Simulation summary

| Compound | Space group | Method | Atomic volume [Å3/atom] |
|---|---|---|---|
| Zn8Be23GeTe32 | P-42m, tetragonal | r2SCANh | 24 |
| Sc3Ta2Pb2B8 | P-6m2, hexagonal | r2SCAN | 13 |
| Ag18AuHg3In6 | P63/m, hexagonal | r2SCAN | 19 |
| BaCa3La6Sc4Mg6Ge10H6 | P4mm, tetragonal | r2SCAN | 22 |
| GdTiSiO5 | P-1, triclinic | r2SCAN+U | 12 |
| Ti8N7 | P-1 | r2SCAN | 10 |
| Al2CmN3 | Cmc21, orthorhombic | r2SCAN | 13 |
| Nb2PSe2 | P63/mmc | PBEsol | 19 |
| Ag3F5 | C2/m, monoclinic | r2SCAN | 15 |
| MgHf2Ti3N6 | C2/m, monoclinic | r2SCAN | 10 |
| Hf5Si3N | P63/mcm, hexagonal | PBEsol | 16 |
| Y2HfN3 | C2/m, monoclinic | r2SCAN | 13 |